Simulation summary

Formula	Symmetry	System	Functional	Remark	Result
Si	-	(V_{Si}–B_{Si}) defect complex, ground-state configuration along the migration path	GGA-PBEsol	a rival form or path lies close; the same calculation in r2SCAN missed its lab check	trace of the relaxation volume tensor for q = -1, E_F at the VBM -26.3 Å³; Ω_rel for q = -1 with E_F at the conduction-band minimum -23.3 Å³
3C-SiC	No. 216	point defect Fe_{i}, ground-state configuration along the migration path	r2SCAN meta-GGA	not checked against measurements	Ω_rel at q = 0 9.6 Å³
polar orthorhombic HfO2	No. 29	point defect V_{Hf}, global-minimum configuration found for each charge state	HSE06 hybrid DFT	not checked against measurements	trace of the relaxation volume tensor for q = -2, E_F at the VBM 5.9 Å³; Ω_rel for q = -2 with E_F at the conduction-band minimum 3.1 Å³; dE_f/dε_∥ ((001) biaxial strain, tension positive, charge state -2, E_F = E_VBM) 5 meV/%; formation energy strain slope, uniaxial tension ∥ [100], q = -2, E_F − E_VBM = 0 77 meV/%
GaN	-	(H_{i}–Al_{Ga}) defect complex, global-minimum configuration found for each charge state	HSE06 hybrid DFT	not checked against measurements	trace of the relaxation volume tensor for q = +1, E_F at the VBM 5.0 Å³; Ω_rel for q = +1 with E_F at the conduction-band minimum 11.1 Å³; dE_f/dε_∥ ((001) biaxial strain, tension positive, charge state +1, E_F = E_VBM) -78 meV/%; minimum ∂E_form/∂ε over orientations, uniaxial tension along [100] with lateral relaxation, charge state +1, Fermi level at E_v -27 meV/%; strain coefficient of the formation energy (tension positive) for uniaxial loading along [100] with free lateral relaxation, most positive over orientations, charge +1, Fermi level at E_V -25 meV/%